We ran harmonic transition-state theory on RPBE//rev-vdW-DF2 on dissociation of adsorbed BHOC(CH₃)(CHC(CH₃)(O)) into acac* and BH* on Ru(101̄1) (acac: acetylacetonate) (remark: a lower path, on which other bonds change too, may exist; the barrier may be too low, as DFT didn't follow the whole path) and found that its log10 of the forward rate constant in s⁻¹ (200 °C) is 2.3, its log10 of the forward rate constant in s⁻¹ (300 °C) is 4.3, its log10 of the forward rate constant in s⁻¹ (400 °C) is 5.6 and its log10 of the backward rate constant in s⁻¹ (300 °C, per site at unit coverages) is 0.6. When *CH₂CCH₂ → *CH₂CCH + *H over Mo(321) is calculated with harmonic transition-state theory on r2SCAN+rVV10//rev-vdW-DF2 (remark: the same calculation in rev-vdW-DF2 missed its lab check on barriers), the log10 of the forward rate constant in s⁻¹ (200 °C) is 10.5, the log10 of the forward rate constant in s⁻¹ (300 °C) is 11.0, the log10 of the forward rate constant in s⁻¹ (400 °C) is 11.3, the log10 of the backward rate constant in s⁻¹ (300 °C, per site at unit coverages) is 2.9 and the log10 of the reaction probability per collision from the gas (300 °C) is 0.0. We ran harmonic transition-state theory on RPBE//rev-vdW-DF2 on the surface reaction CCHCHCHCHCO_ads → CHCHCHCHC_ads + CO_ads over Rh(111) and found that its log10 of the forward rate constant in s⁻¹ (200 °C) is 7.7, its log10 of the forward rate constant in s⁻¹ (300 °C) is 8.8, its log10 of the forward rate constant in s⁻¹ (400 °C) is 9.6 and its log10 of the backward rate constant in s⁻¹ (300 °C, per site at unit coverages) is 0.0. When *CH₃N(CH)CH₂ → *CH₃N(C)CH₂ + *H over Ir(111) is calculated with harmonic transition-state theory on r2SCAN+rVV10//rev-vdW-DF2 (remark: the same calculation in rev-vdW-DF2 missed its lab check on barriers), the log10 of the forward rate constant in s⁻¹ (200 °C) is 7.7, the log10 of the forward rate constant in s⁻¹ (300 °C) is 8.7, the log10 of the forward rate constant in s⁻¹ (400 °C) is 9.5 and the log10 of the backward rate constant in s⁻¹ (300 °C, per site at unit coverages) is 7.0.